{"compound": "gallium(II) sulfide (GaS)", "system": "two-dimensional crystal", "method": "DFT-r2SCAN", "average nearest-neighbour interatomic distance [Å]": 2.333, "thickness d from the bottommost to the topmost atom [Å]": 4.585, "lattice parameter a [Å]": 3.589, "average distance from the S site to its 3 nearest neighbors [Å]": 2.333}
{"compound": "ordered Ge0.5Si2.5N4", "space_group": "I-4, #82", "system": "+2.25% biaxial strain in the (100) plane, other dimensions held", "method": "DFT-PBEsol", "calculated smallest direct gap [eV]": 3.183}
{"compound": "ordered Ge2.5Si0.5N4", "space_group": "R-3m, #166", "system": "+2.25% biaxial strain in the (11-20) plane", "method": "DFT-PBE", "lattice parameter a [Å]": 5.914, "cell length c [Å]": 14.57, "crystallographic density Dx [g/cc]": 5.769, "average nearest-neighbour interatomic distance [Å]": 1.956, "minimum first-shell distance around Si [Å]": 1.952, "maximum first-shell Si–neighbour separation r_max [Å]": 1.968}
{"compound": "lead magnesium sulfide (PbMgS2)", "space_group": "R3m, #160", "system": "at 3 GPa", "method": "SCAN", "calculated smallest direct gap [eV]": 1.803}
{"compound": "Fe-Pd-Cu-Al compound FePd3Cu3Al", "space_group": "P-4m2, #115", "system": "+2.4% biaxial strain in the (001) plane, other dimensions held", "method": "DFT-PBEsol", "electronic density of states near the Fermi level (within about 0.2 eV) [states/eV per atom]": 0.668, "spin polarisation near the Fermi level [%]": -63.08, "largest single-site spin moment (m_max) [μ_B]": 3.147, "average of the two in-plane principal stresses (tension taken as positive) [GPa]": 8.038}
{"compound": "lutetium niobate (LuNbO4)", "space_group": "P-4m2, #115", "method": "AM05", "V/N [Å³ per atom]": 11.1}
{"compound": "ordered Ga0.5Al0.5Sb", "space_group": "P-4m2, #115", "method": "AM05", "frequency of the lowest Γ-point optical mode (negative values denote imaginary frequencies) [1/cm]": 58.74}
{"compound": "sodium titanium chromium oxide (Na2TiCr2O7)", "space_group": "Fmmm, #69", "method": "PBE+U", "largest single-site spin moment (m_max) [μ_B]": 2.420}
{"compound": "potassium orthostannate (K4SnO4)", "space_group": "P-1, #2", "system": "-0.5% biaxial strain in the (001) plane", "method": "HSE06@PBE", "calculated smallest direct gap [eV]": 4.160}
{"compound": "SrPSe3", "space_group": "P2_1/c, #14", "system": "+1.5% biaxial strain in the (001) plane", "method": "DFT-PBEsol", "calculated bandgap energy [eV]": 2.04}
{"compound": "ordered GaSe0.5S0.5", "space_group": "P-6m2, #187", "method": "rev-vdW-DF2", "V/N [Å³ per atom]": 23.7}
{"compound": "Nb3WS7Se", "space_group": "P3m1, #156", "system": "+1% biaxial strain in the (0001) plane", "method": "PBE+D3(BJ)", "V/N [Å³ per atom]": 19.0}